Mg3Zn3Al4N8 [C2] was studied in PBEsol, where its electron effective mass m* equals 0.22 mₑ.